Computed values

LaAlRu (space group Imma, no. 74), +0.75% biaxial strain in the (001) plane by GGA-PBE -> volume 20.3 Å³/atom
TlInN2 (space group P3m1), +2% biaxial strain in the (10-10) plane by PET-MAD-S 1.6 (machine-learned potential) -> volume 16.9 Å³/atom